Calculated properties

We ran r2SCAN ΔSCF on O on C's site next to S on C's site in 4H-SiC (P63mc) (4H polytype, charge +2, on the C site with 4 Si at 1.89 Å, atom: O with 3 Si at 1.76 to 1.95 Å, part of the defect) (remark: such values missed their lab check) and found that its O 1s core-level binding energy shift relative to substitutional O on the C site in charge state +2 is -1.08 eV, its initial-state O 1s binding-energy shift with respect to the O_C defect with charge +2 is -1.49 eV and its final-state relaxation contribution to the O 1s BE shift (reference: O on the C sublattice at charge +2) is 0.41 eV.